Calculated properties

With HSE06 hybrid DFT, we obtain for HfTiTaSn in #99 (remark: without LO-TO splitting) a highest-frequency Γ mode without LO–TO splitting of 247 cm^-1.